DFT results

amorphous In-Ga-Zn-O (In:Ga:Zn = 10:1:1), O atom (bonded to 3 In and 1 Ga; 3.91 Å from the defect) at an O vacancy (charge +2; the missing O was bonded to 2 In and 1 Ga; nearest metals Ga at 2.1 Å, In at 2.4 Å, In at 2.4 Å, Zn at 2.9 Å and In at 3.5 Å) by r2SCAN meta-GGA (remark: such values missed their lab check; a learned potential made the glass) -> quadrupole coupling C_Q of ¹⁷O -2.23 MHz, field-gradient asymmetry η 0.83
amorphous In-Ga-Zn-O (In:Ga:Zn = 1:4:1), O atom (bonded to 1 In and 2 Ga at 1.82 to 2.15 Å), defect-free, quenched sample 3 by r2SCAN meta-GGA (remark: such values missed their lab check; a learned potential made the glass) -> quadrupole coupling C_Q of ¹⁷O 4.70 MHz, field-gradient asymmetry η 0.68
amorphous In-Ga-Zn-O (In:Ga:Zn = 1:1:2), O atom (bonded to 1 Ga and 3 Zn; 2.99 Å from the defect) at an O vacancy holding two H (charge +2; as one H on metal and a hydroxyl; the missing O was bonded to 2 In and 2 Zn; nearest metals Zn at 1.9 Å, In at 2.2 Å, In at 2.5 Å, Zn at 2.6 Å and Ga at 3.3 Å) by LAK on r2SCAN geometries (remark: such values missed their lab check; a learned potential made the glass) -> quadrupole coupling C_Q of ¹⁷O 3.92 MHz
amorphous InGaO_x (In/Ga = 1/2), O atom (bonded to 3 Ga at 1.83 to 1.94 Å), defect-free, quenched sample 6 by HSE06 on r2SCAN geometries (remark: such values missed their lab check; a learned potential made the glass) -> quadrupole coupling C_Q of ¹⁷O 6.62 MHz
amorphous In-Ga oxide (In:Ga = 1:1), O atom (bonded to 1 In and 2 Ga; 2.71 Å from the defect) at an O vacancy (charge 0; the missing O was bonded to 3 In and 1 Ga; nearest metals Ga at 1.6 Å, In at 2.1 Å, In at 2.6 Å, In at 2.6 Å and Ga at 3.6 Å) by LAK on r2SCAN geometries (remark: such values missed their lab check; a learned potential made the glass) -> quadrupole coupling C_Q of ¹⁷O 4.62 MHz
amorphous InGaO_x (In/Ga = 2/1), O atom (bonded to 5 In; 2.97 Å from the defect) at interstitial H (charge +1; as a hydroxyl; nearest metals Ga at 2.6 Å, In at 2.7 Å, In at 2.8 Å, In at 2.8 Å and Ga at 3.1 Å) by r2SCAN meta-GGA (remark: such values missed their lab check; a learned potential made the glass) -> quadrupole coupling C_Q of ¹⁷O 2.61 MHz, field-gradient asymmetry η 0.21
amorphous In-Ga-Zn-O (In:Ga:Zn = 1:1:4), O atom (bonded to 1 Ga and 2 Zn; 3.23 Å from the defect) at an O vacancy holding one H (charge -1; as H on metal; the missing O was bonded to 1 Ga and 2 Zn; nearest metals Zn at 1.4 Å, Ga at 1.8 Å, Zn at 2.0 Å, Zn at 3.4 Å and In at 3.6 Å) by LAK on r2SCAN geometries (remark: such values missed their lab check; a learned potential made the glass; it may ionize in a larger cell; metals trap two of the electrons, and in HSE06 such forms are almost never as stable as charge +1) -> quadrupole coupling C_Q of ¹⁷O 5.20 MHz
In$_{2}$O$_{3}$ with an amorphous structure, O atom (bonded to 4 In; 3.04 Å from the defect) (the lower in coupling of 2 such) at an O vacancy holding one H (charge +1; as H on metal; the missing O was bonded to 4 In; nearest metals In at 2.0 Å, In at 2.4 Å, In at 2.5 Å, In at 2.6 Å and In at 3.4 Å) by LAK on r2SCAN geometries (remark: such values missed their lab check; a learned potential made the glass) -> quadrupole coupling C_Q of ¹⁷O 1.04 MHz
amorphous InGaO_x (In/Ga = 1/5), O atom (bonded to 3 Ga; 2.86 Å from the defect) at interstitial H (charge -1; as a hydroxyl; nearest metals Ga at 2.4 Å, Ga at 2.6 Å, Ga at 2.7 Å, Ga at 2.7 Å and Ga at 2.8 Å) by HSE06 on r2SCAN geometries (remark: such values missed their lab check; a learned potential made the glass; metals trap two of the electrons, and in HSE06 such forms are almost never as stable as charge +1) -> quadrupole coupling C_Q of ¹⁷O 6.42 MHz
amorphous In-Ga-Zn-O (In:Ga:Zn = 2:1:1), O atom (bonded to 3 In and 1 Ga; 3.28 Å from the defect) at an O vacancy with one H 2.6 Å away (charge -1; as H on metal; the missing O was bonded to 3 In; the metals nearest to the vacant site are In at 1.7 Å, In at 1.8 Å, In at 2.3 Å, In at 3.1 Å and Ga at 3.4 Å) by HSE06 on r2SCAN geometries (remark: such values missed their lab check; a learned potential made the glass; it may ionize in a larger cell; metals trap two of the electrons, and in HSE06 such forms are almost never as stable as charge +1) -> quadrupole coupling C_Q of ¹⁷O -2.18 MHz
amorphous GaZnO_x (Ga/Zn = 2/1), O atom (bonded to 2 Ga and 2 Zn; 2.74 Å from the defect) at an O vacancy holding one H (charge -1; as H on metal; the missing O was bonded to 3 Ga; nearest metals Ga at 1.7 Å, Ga at 1.8 Å, Ga at 2.2 Å, Zn at 2.9 Å and Ga at 3.1 Å) by r2SCAN meta-GGA (remark: such values missed their lab check; a learned potential made the glass; metals trap two of the electrons) -> quadrupole coupling C_Q of ¹⁷O 2.54 MHz, field-gradient asymmetry η 0.70
amorphous GaZnO_x (Ga/Zn = 1/2), O atom (bonded to 1 Ga and 3 Zn; 2.99 Å from the defect) at an O vacancy holding two H (charge 0; as two H on metals; the missing O was bonded to 1 Ga and 3 Zn; nearest metals Ga at 1.7 Å, Zn at 2.2 Å, Zn at 2.4 Å, Zn at 2.5 Å and Zn at 3.3 Å) by HSE06 on r2SCAN geometries (remark: such values missed their lab check; a learned potential made the glass; includes a lasting rearrangement of the glass) -> quadrupole coupling C_Q of ¹⁷O -3.81 MHz
amorphous GaZnO_x (Ga/Zn = 1/1), O atom (bonded to 1 Ga and 3 Zn; 3.90 Å from the defect) at interstitial H (charge -1; as a hydroxyl; nearest metals Ga at 2.5 Å, Zn at 2.6 Å, Zn at 2.7 Å, Ga at 2.7 Å and Ga at 3.6 Å) by LAK on r2SCAN geometries (remark: such values missed their lab check; a learned potential made the glass; metals trap two of the electrons; includes a lasting rearrangement of the glass) -> quadrupole coupling C_Q of ¹⁷O 1.72 MHz
amorphous GaZnO_x (Ga/Zn = 5/1), O atom (neighbours Ga at 1.82 Å (which has 4 O), Ga at 1.91 Å (5 O), Ga at 1.95 Å (5 O); 3.56 Å from the defect) at an O vacancy holding one H (charge -1; as H on metal; the missing O was bonded to 3 Ga; nearest metals Ga at 1.8 Å, Ga at 1.8 Å, Ga at 2.5 Å, Ga at 3.4 Å and Ga at 3.7 Å) by HSE06 on r2SCAN geometries (remark: such values missed their lab check; a learned potential made the glass; metals trap two of the electrons) -> quadrupole coupling C_Q of ¹⁷O 5.33 MHz, field-gradient asymmetry η 0.41
amorphous In-Ga-Zn-O (In:Ga:Zn = 2:3:1), O atom (bonded to 2 Ga and 1 Zn; 3.14 Å from the defect) at an O vacancy (charge +2; the missing O was bonded to 2 In and 2 Ga; nearest metals Ga at 2.4 Å, In at 2.5 Å, Ga at 2.6 Å, In at 2.9 Å and In at 3.6 Å) by LAK on r2SCAN geometries (remark: such values missed their lab check; a learned potential made the glass) -> quadrupole coupling C_Q of ¹⁷O 6.69 MHz
amorphous In-Ga-Zn oxide (In:Ga:Zn = 1:2:1), O atom (bonded to 3 Ga; 3.66 Å from the defect) at an O vacancy holding one H (charge -1; as H on metal; the missing O was bonded to 1 In, 1 Ga and 1 Zn; nearest metals Ga at 1.6 Å, Zn at 1.7 Å, In at 2.5 Å, Zn at 3.2 Å and Ga at 3.2 Å) by LAK on r2SCAN geometries (remark: such values missed their lab check; a learned potential made the glass; metals trap two of the electrons, and in HSE06 such forms are almost never as stable as charge +1) -> quadrupole coupling C_Q of ¹⁷O 5.08 MHz